Calculated properties

Crystal	Symmetry	Case	Theory	Result
tantalum molybdenum rhenium sulfide Ta₂MoReS₈	Cm	biaxial ε_∥ = +2.4%, (100) plane	r2SCAN+D3(BJ)	strain energy 17.04 meV per atom; mean biaxial stress (tension positive) 6.176 GPa
NiAuSn₂ intermetallic	P3̄m1	constrained to the PtAuSn₂ lattice	DFT-r2SCAN	DOS within ~0.2 eV of E_F 0.469 states/eV per atom; average band velocity magnitude at E_F 7.154 10⁵ m/s